Calculated properties

r2SCAN+rVV10 gives La2CaN [R3m, No. 160] a L* (CIELAB colour) of 71, a CIELAB a* of 3, a b* coordinate in CIELAB colour space of 14 and a chroma (C*_ab) of 15.

r2SCAN gives Nb8LaO14 [Pbam, No. 55] a nearest-neighbour Nb–O distance of 1.93 Å and a nearest-neighbour La–O distance of 2.58 Å.